Simulation summary

1. AgAuV [No. 12], (2+2) SL: LAK (remark: doubtful: it includes the strain energy of another functional's geometry) ΔEf 0.32 eV per atom